| Crystal | Case | Method | Remark | Total electron-impact ionization cross section at 100 eV [Å²] | Total electron-impact ionization cross section at 200 eV [Å²] | Total electron-impact ionization cross section at 500 eV [Å²] | Total electron-impact ionization cross section at 1000 eV [Å²] |
|---|---|---|---|---|---|---|---|
| gaseous ScOBr | name: bromooxoscandium | binary-encounter-Bethe (BEB) theory on G0W0 levels//ωB97X-D3(BJ) | not checked against measurements | 9.88 | 7.79 | 4.57 | 2.77 |